Computed values

## CuPt-ordered In0.5Al0.5P in R3m, point defect v_In^×, 28-atom cell
optB88-vdW results
net spin moment of the cell: 0.989 μB
largest spin moment on one atom: 0.609 μB

## Hf5SiN8 in F-43m, point defect Al_Hf (6-fold site), 20% Al
SCAN results
net spin moment of the cell: 0.968 μB
largest spin moment on one atom: 0.114 μB

## ZnMnS2 in Cm, point defect Zn_Mn^×, 32-atom cell
r2SCAN results
net spin moment of the cell: 5 μB
largest spin moment on one atom: 4.126 μB

## Li2TaNbO6 in R3, Mg substituting for Li (site 1 of 2), 1 in 8
RPBE+U results
remark: doubtful
net spin moment of the cell: 0.000 μB
largest spin moment on one atom: 0.000 μB